formula  space group  theory  computed band gap [eV]
rhombohedral CuIrS2  R-3m  OFR2  1.0